{"compound": "InGaS2", "system": "sheet, two layers, turned 180°, S over a hollow", "method": "PBE+D3(BJ)", "lattice parameter along the a axis [Å]": 3.728, "average nearest-neighbor distance [Å]": 2.447, "vertical distance between the top and bottom atoms [Å]": 12.83, "interlayer separation d (center to center) [Å]": 7.884}